{"compound": "cubic HfOS(001) slab", "space_group": "P2_13, No. 198", "system": "5.6 Å thick film", "method": "LDA", "E_vac − E_CBM [eV]": 3.55}
{"compound": "monoclinic Pb3Sn2Se2S3", "space_group": "C2/m, No. 12", "method": "PET-OMat-S (machine-learned potential)", "E_form [eV atom⁻¹]": -0.50}
{"compound": "monoclinic AgAlSSe(010) slab", "space_group": "Cc, No. 9", "system": "4.1 Å thick film", "method": "PBEsol", "VBM depth below vacuum [eV]": 6.13}
{"compound": "orthorhombic ZnSiN2(100) slab", "system": "5.2 Å thick film", "method": "PBEsol", "VBM depth below vacuum [eV]": 5.60}